{"compound": "rhombohedral YPd4Al3", "space_group": "R-3m", "method": "DFT-r2SCAN", "unscreened plasma energy of free electrons [eV]": 5.40, "least unscreened plasma energy over polarisations [eV]": 4.60, "lowest plasmon [eV]": 14.82, "plasmonic quality −ε1/ε2 at 633 nm": 1.4, "sunlight absorbed by an opaque piece [%]": 29, "daylight through a 10 nm film [%]": 44}
{"compound": "tetragonal TiNbPt14", "space_group": "P4/mmm", "method": "DFT-r2SCAN", "unscreened plasma energy of free electrons [eV]": 4.61, "least unscreened plasma energy over polarisations [eV]": 3.71, "plasmonic quality −ε1/ε2 at 633 nm": 0.41, "sunlight absorbed by an opaque piece [%]": 30, "daylight through a 10 nm film [%]": 12, "width of hyperbolic range [eV]": 0.00}
{"compound": "hexagonal ScTiC2", "space_group": "P63/mmc", "method": "DFT-r2SCAN", "unscreened plasma energy of free electrons [eV]": 3.92, "least unscreened plasma energy over polarisations [eV]": 3.50, "lowest plasmon [eV]": 1.15, "interband onset [eV]": 0.52, "width of clear window above plasmon [eV]": 0.00, "sunlight absorbed by an opaque piece [%]": 59}
{"compound": "hexagonal Sc6FeSn2", "space_group": "P-62m", "method": "DFT-r2SCAN", "unscreened plasma energy of free electrons [eV]": 1.71, "least unscreened plasma energy over polarisations [eV]": 0.91, "lowest plasmon [eV]": 13.99, "sunlight absorbed by an opaque piece [%]": 48, "daylight through a 10 nm film [%]": 32, "width of hyperbolic range [eV]": 0.00}
{"compound": "cubic Ba4AgTi3O12", "space_group": "Im-3m", "method": "DFT-r2SCAN", "unscreened plasma energy of free electrons [eV]": 2.59, "lowest plasmon [eV]": 1.19, "width of clear window above plasmon [eV]": 0.00, "sunlight absorbed by an opaque piece [%]": 74, "daylight through a 10 nm film [%]": 86, "mean interband ε2 from 800 to 2500 nm": 6.5}
{"compound": "LaYCu3", "space_group": "Cmcm", "method": "DFT-r2SCAN", "unscreened plasma energy of free electrons [eV]": 3.65, "least unscreened plasma energy over polarisations [eV]": 3.09, "lowest plasmon [eV]": 12.17, "plasmonic quality −ε1/ε2 at 633 nm": 1.1, "sunlight absorbed by an opaque piece [%]": 32, "daylight through a 10 nm film [%]": 45}
{"compound": "trigonal LaZnAlGe2", "space_group": "P3m1", "method": "DFT-r2SCAN", "unscreened plasma energy of free electrons [eV]": 1.65, "lowest plasmon [eV]": 14.16, "sunlight absorbed by an opaque piece [%]": 51, "daylight through a 10 nm film [%]": 22, "width of hyperbolic range [eV]": 0.00, "mean interband ε2 from 800 to 2500 nm": 16}
{"compound": "orthorhombic Pd2AuIn", "space_group": "Pmma", "method": "DFT-r2SCAN", "unscreened plasma energy of free electrons [eV]": 5.70, "least unscreened plasma energy over polarisations [eV]": 4.96, "plasmonic quality −ε1/ε2 at 633 nm": 0.29, "sunlight absorbed by an opaque piece [%]": 35, "daylight through a 10 nm film [%]": 28, "width of hyperbolic range [eV]": 0.00}
{"compound": "tetragonal Ti2MnFe", "space_group": "P4/mmm", "method": "DFT-r2SCAN", "unscreened plasma energy of free electrons [eV]": 4.83, "least unscreened plasma energy over polarisations [eV]": 4.77, "lowest plasmon [eV]": 10.23, "sunlight absorbed by an opaque piece [%]": 43, "daylight through a 10 nm film [%]": 18, "width of hyperbolic range [eV]": 0.00}
{"compound": "orthorhombic Ta3PdN", "space_group": "Cmcm", "method": "DFT-r2SCAN", "unscreened plasma energy of free electrons [eV]": 3.02, "least unscreened plasma energy over polarisations [eV]": 2.43, "lowest plasmon [eV]": 20.04, "sunlight absorbed by an opaque piece [%]": 42, "daylight through a 10 nm film [%]": 18, "width of hyperbolic range [eV]": 0.00}
{"compound": "kagome LuV6Sn6", "method": "DFT-r2SCAN", "unscreened plasma energy of free electrons [eV]": 2.06, "least unscreened plasma energy over polarisations [eV]": 1.89, "lowest plasmon [eV]": 16.89, "sunlight absorbed by an opaque piece [%]": 47, "daylight through a 10 nm film [%]": 29, "width of hyperbolic range [eV]": 0.00}
{"compound": "Sc3Cu4Si4", "space_group": "Immm", "method": "DFT-r2SCAN", "unscreened plasma energy of free electrons [eV]": 3.15, "least unscreened plasma energy over polarisations [eV]": 2.39, "lowest plasmon [eV]": 16.75, "sunlight absorbed by an opaque piece [%]": 49, "daylight through a 10 nm film [%]": 21, "width of hyperbolic range [eV]": 0.00}
{"compound": "BaIn2Ge", "space_group": "Cmcm", "method": "DFT-r2SCAN", "unscreened plasma energy of free electrons [eV]": 3.08, "least unscreened plasma energy over polarisations [eV]": 1.48, "lowest plasmon [eV]": 10.79, "sunlight absorbed by an opaque piece [%]": 44, "daylight through a 10 nm film [%]": 20, "width of hyperbolic range [eV]": 0.00}
{"compound": "rhombohedral Er3Pt4", "space_group": "R-3", "method": "DFT-r2SCAN", "unscreened plasma energy of free electrons [eV]": 3.05, "least unscreened plasma energy over polarisations [eV]": 2.92, "lowest plasmon [eV]": 13.05, "plasmonic quality −ε1/ε2 at 633 nm": 0.06, "sunlight absorbed by an opaque piece [%]": 41, "daylight through a 10 nm film [%]": 23}
{"compound": "tetragonal YIr4B4", "space_group": "P42/n", "method": "DFT-r2SCAN", "unscreened plasma energy of free electrons [eV]": 2.46, "least unscreened plasma energy over polarisations [eV]": 1.69, "sunlight absorbed by an opaque piece [%]": 51, "daylight through a 10 nm film [%]": 23, "mean interband ε2 from 800 to 2500 nm": 25}
{"compound": "tetragonal WAl", "space_group": "P4/nmm", "method": "DFT-r2SCAN", "unscreened plasma energy of free electrons [eV]": 4.55, "least unscreened plasma energy over polarisations [eV]": 2.99, "lowest plasmon [eV]": 21.26, "sunlight absorbed by an opaque piece [%]": 54, "daylight through a 10 nm film [%]": 30, "width of hyperbolic range [eV]": 0.15}